Computed values

Q: What does r2SCAN+rVV10 give for CuNbF8 [P-1]?
A: The bulk modulus is 24 GPa.

Task: estimate the r2SCAN+rVV10 result for Ta3S2 [I4/mmm].
Answer: bulk modulus 82 GPa